| Crystal | Space group | Case | Method | Remark | Electron band mass [m₀] |
|---|---|---|---|---|---|
| GaAl2PAs2 | Cm | -2.25% biaxial strain in the (001) plane | r2SCAN | - | 0.34 |
| tetragonal BaSrHf₂O₆ | I4̄2m, no. 121 | - | PBE | - | 0.61 |
| MnAl₂O₄ spinel | - | - | LDA+U | - | 0.37 |
| calcite-type ScBO3 | R-3c | - | PBEsol | - | 1.42 |
| monoclinic TiSi₂O₆ | C2, no. 5 | - | PBE | doubtful | 6.05 |
| monoclinic W₄Se₇S | Cm, no. 8 | - | PBE+D3(BJ) | doubtful | 0.45 |
| tetragonal Cs₂SnPbI₆ | P4/mmm, no. 123 | - | PW91 | - | 0.11 |
| GaB2N2P | P3m1 | on the lattice of AlB2N2P | r2SCAN | - | 0.41 |
| orthorhombic MnS | Cmc2₁, no. 36 | -1.5% uniaxial strain along [100] | PBEsol | doubtful | 1.29 |
| orthorhombic LiAlHf₂O₆ | Pmm2, no. 25 | - | PBEsol | - | 0.49 |
| trigonal MgCd₃Zn₂S₆ | P3m1, no. 156 | - | LDA | - | 0.15 |
| tetragonal CdSnO₂ | P4/nmm, no. 129 | at 1 GPa | rVV10 | - | 0.59 |
| BaSrZr2O6 | Amm2 | +3% shear strain between [010] and [001] | PBE | - | 0.60 |
| triclinic Zn₄HfGeSi₂N₈ | P1, no. 1 | - | PW91 | - | 0.30 |
| tetragonal CsNaF₂ | P4/mmm, no. 123 | - | PBE | - | 0.54 |
| chalcostibite CuSbS₂ | Pnma, no. 62 | -0.8% biaxial strain in the (001) plane | PBE+D3(BJ) | - | 0.69 |